Simulation summary

With r²SCAN+U, we obtain for Co13O16 (R-3m, no. 166) a net magnetization of 0.31 μB per atom.

Calculations on a (01-12)-oriented surface of CuRhS2 (P3m1, no. 156) with r2SCAN yield a γ_surf of 0.66 J/m^2.